- Nb6AgHg3 (Amm2): LDA (remark: doubtful: it includes the strain energy of another functional's geometry) ΔEf 0.07 eV per atom
- K₂H₄FeS₂O₁₀ (P1̄, triclinic): r2SCAN ΔEf -1.60 eV per atom